{"formula": "gas-phase conversion of WOCl4 to WO(SiHCl2)Cl3 via silylation by SiH2Cl2 with release of HCl", "xc": "ωB97X-D3(BJ)", "r(W–Si) for the bond formed in the first product [Å]": 2.56, "BO_Mayer(W–Si) of the new bond in product 1": 0.83, "Hirshfeld charge of W in the first product [e]": 0.57, "length of the newly formed H–Cl bond in the second product [Å]": 1.28, "Mayer bond order of the second product's new hydrogen–chlorine bond": 0.99}
{"formula": "gaseous W(SiMe3)Cl5", "xc": "PBE0-D3(BJ)", "d(W-Si), centre to ligand [Å]": 2.616, "shortest W–Cl bond distance between the central atom and a ligand [Å]": 2.256, "longest W–Cl distance from central atom to ligand [Å]": 2.445, "intrinsic atomic orbital charge on the central W [e]": 1.11, "net Bader charge on the W center [e]": 1.89}